DFT results

1. WMo3Ru12 in P-6m2: r2SCAN-L electronic DOS in a window of about ±0.4 eV centered on the Fermi energy 1.020 states/eV per atom
2. Cu2HgGeSSe3 in Cm, (010) surface, 4.0 Å film: HSE12s calculated VBM–CBM gap 2.0 eV
3. MoCo2Al in Fm-3m: HISS electronic DOS in a window of about ±0.4 eV centered on the Fermi energy 0.343 states/eV per atom, spin polarisation of the electronic states near the Fermi level 73.45 %, maximum spin magnetic moment on a single atom 1.553 μB
4. Ba5Sb3 in P63/mcm, neutral Sb interstitial, 32-atom cell: PBEsol electronic DOS in a window of about ±0.4 eV centered on the Fermi energy 0.345 states/eV per atom